When Ag2Ga3Al3 in C2/m is calculated with r²SCAN, the ρλ along the worst axis is 14.0 ×10⁻¹⁶ Ω m².
When In2 Pd9 Pt1 in P4/mmm, no. 123 is calculated with r²SCAN, the ρλ along the worst axis is 17.2 ×10⁻¹⁶ Ω m².
We ran r²SCAN on Mg2 Pd1 Pt1 in Cmmm, no. 65 and found that its ρλ along the worst axis is 15.7 ×10⁻¹⁶ Ω m².
We ran r²SCAN on Zr6NiSn2H10 in P-62c and found that its ρλ along the worst axis is 38.6 ×10⁻¹⁶ Ω m².
We ran r²SCAN on Cu1 Pt3 Sr2 Zn4 in P-4m2, no. 115 and found that its ρλ along the worst axis is 27.2 ×10⁻¹⁶ Ω m².
We ran r²SCAN on α-ThSi2-type LaGe2 and found that its ρλ along the worst axis is 20.7 ×10⁻¹⁶ Ω m².
We ran r²SCAN on 6H-perovskite Ba3LaIr2O9 and found that its ρλ along the worst axis is 159 ×10⁻¹⁶ Ω m² and its charge-current spin polarization Pj is -82 %.
We ran r²SCAN on Cu1 Rh9 Ti2 in P4/mmm, no. 123 and found that its ρλ along the worst axis is 12.2 ×10⁻¹⁶ Ω m².
We ran r²SCAN on Ge1 Pt9 Y2 in P4/mmm, no. 123 and found that its ρλ along the worst axis is 27.2 ×10⁻¹⁶ Ω m².
When SrAgRu2O8 in C2/m is calculated with r²SCAN, the ρλ along the worst axis is 148 ×10⁻¹⁶ Ω m² and the charge-current spin polarization Pj is 100 %.
We ran r²SCAN on Au2 Ge1 Sr2 in C2/m, no. 12 and found that its ρλ along the worst axis is 113 ×10⁻¹⁶ Ω m².
When VRhPt in Cmcm is calculated with r²SCAN, the ρλ along the worst axis is 23.6 ×10⁻¹⁶ Ω m².